Formula  Space group  System  experiment  Method  Remark  Result
Al5As3Sb2  Imm2  -  -  TM  -  mean electron mass 0.33 electron masses
Zn3Si  P6_3/mmc  -  -  hybrid DFT (HSE06)  -  volume 15.8 Å³ per atom
In5GaP4Sb2  C222  -  -  SG4  -  energy of formation -0.08 eV per atom
Mg2CdHgS2Se2  Pmm2  (010) plane strained biaxially by -1.5%  -  DFT (PBEsol)  -  energy relative to the unstrained cell 2.818 meV/atom; mean in-plane stress, positive in tension -1.172 GPa
FeMnO3  R-3  -  -  SevenNet-l3i5 (machine-learned potential)  without LO-TO splitting  top optical phonon 475 cm⁻¹
La3RuZn2  P4/mmm  -0.8% biaxial strain in the (001) plane  -  DFT (r2SCAN)  -  lowest optical phonon at the zone centre (negative if imaginary) 41.87 cm⁻¹
Au3Cu2Sn  R32  -  -  r2SCAN+SOC  -  density of states within about 0.2 eV of the Fermi level 0.360 states/eV per atom
Ti2NbCu6  P6/mmm  -  -  DFT (r2SCAN)  -  volume 13.2 Å³ per atom
MgHfNiPd  Cmm2  -  -  DFT (r2SCAN)  -  mean distance from Ni to its 14 nearest neighbours 2.953 Å
La3Ni2  Fmmm  -  -  MACE-MPA-0 (machine-learned potential)  -  highest zone-centre vibration of the computed cell 101.1 cm⁻¹
HfZrO4  Pc  under biaxial strain of +1% in the (001) plane, other dimensions fixed  -  DFT (r2SCAN)  -  mean distance to the nearest neighbour 2.075 Å; shortest distance from Zr to its first shell of neighbours 2.045 Å; longest distance from Zr to its first shell of neighbours 2.298 Å
MnCdSe2  R-3m  on the lattice of MnHgSe2  -  optPBE-vdW  -  net moment 0.73 μB per atom
Hf2N2Se  P-3m1  -  -  DFT (r2SCAN)  without LO-TO splitting  top optical phonon 599 cm⁻¹
YCuOSe  P4/nmm  -  -  DFT (PBEsol)  -  static permittivity 19.8
wurtzite ZnO  P63mc  +6.75% shear strain between [0001] and [1-100]  unstrained ZnO (adamantine, P63mc): band gap = 3.3 eV (300 K)  SCAN+rVV10  -  calculated band gap 1.09 eV
Nb2Co2GaSb  I-42d  -  -  DFT (r2SCAN)  -  energy of formation -0.40 eV per atom
wurtzite MnTe  P6_3mc  -  a = 4.48, c = 7.32 Å (wurtzite, 298 K); MnTe (hexagonal, P63/mmc): density = 6 g/cm³ (298 K)  hybrid DFT (HSE06)  not the ground state  density 4.584 g/cm³; mean distance to the nearest neighbour 2.778 Å; lattice constant a 4.544 Å; lattice constant c 7.394 Å; mean distance from the Mn site to its 4 nearest neighbours 2.780 Å
Ga3Al3TeSe2S3  P31m  -  -  MACE-MPA-0+D3(BJ) (machine-learned potential)  -  energy of formation -0.69 eV per atom
Cu3SbS4  P-43m  ε = +2.4% along [111], all other strain components zero  -  DFT (r2SCAN)  -  lowest optical phonon at the zone centre (negative if imaginary) 76.10 cm⁻¹
Hf2Ti2Al3  P6/mmm  -  -  PET-OMat-S (machine-learned potential)  -  shear modulus (Hill average) 66.54 GPa; Young's modulus (Hill average) 164.6 GPa; elastic constant C11 211.8 GPa; elastic constant C12 45.12 GPa; elastic constant C13 60.46 GPa; elastic constant C33 183.9 GPa
Au3Ag2  C2/m  +1.2% biaxial strain in the (001) plane  -  r2SCAN+rVV10  -  density of states within about 0.2 eV of the Fermi level 0.248 states/eV per atom; energy relative to the unstrained cell 1.661 meV/atom; mean in-plane stress, positive in tension 1.318 GPa
LaRu2Ga2C  P4/mmm  -  -  DFT (r2SCAN)  -  calculated band gap 0.00 eV
PbPO2Br  I4mm  -  -  DFT (PBEsol)  -  energy of formation -0.99 eV per atom
KNaTiF6  P312  under biaxial strain of +3% in the (10-10) plane, other dimensions fixed  -  hybrid DFT (HSE06)  -  calculated smallest direct gap 7.270 eV